## a-InGaZnO4 (cooling rate 3 K/ps), O atom (bonded to 1 In, 1 Ga and 1 Zn at 1.86 to 2.10 Å), defect-free, quenched sample 5
r2SCAN results
remark: such values missed their lab check; a learned potential made the glass
electric quadrupole coupling constant C_Q of the O-17 nucleus: 2.76 MHz
EFG tensor asymmetry: 0.08

## amorphous ternary oxide containing gallium and zinc in a mole ratio of 1 to 1, O atom (bonded to 3 Ga at 1.82 to 1.90 Å), defect-free, quenched sample 2
LAK on r2SCAN geometries results
remark: such values missed their lab check; a learned potential made the glass
electric quadrupole coupling constant C_Q of the O-17 nucleus: 5.61 MHz

## amorphous ternary oxide containing gallium and zinc in a mole ratio of 2 to 1, O atom (bonded to 2 Ga and 2 Zn; 3.69 Å from the defect) at interstitial H (charge -1; as a hydroxyl; nearest metals Ga at 2.5 Å, Ga at 2.5 Å, Zn at 2.9 Å, Ga at 3.0 Å and Ga at 3.2 Å)
LAK on r2SCAN geometries results
remark: such values missed their lab check; a learned potential made the glass; metals trap two of the electrons, and in HSE06 such forms are almost never as stable as charge +1; includes a lasting rearrangement of the glass
electric quadrupole coupling constant C_Q of the O-17 nucleus: -3.05 MHz

## amorphous multicomponent oxide with In, Ga and Zn cations in a mole ratio of 1:1:2, O atom (bonded to 2 In and 2 Zn; 3.78 Å from the defect) at interstitial H (charge -1; as a hydroxyl; nearest metals Zn at 2.5 Å, Zn at 2.6 Å, Ga at 2.9 Å, In at 3.4 Å and Ga at 3.5 Å)
LAK on r2SCAN geometries results
remark: such values missed their lab check; a learned potential made the glass; metals trap two of the electrons, and in HSE06 such forms are almost never as stable as charge +1
electric quadrupole coupling constant C_Q of the O-17 nucleus: -1.39 MHz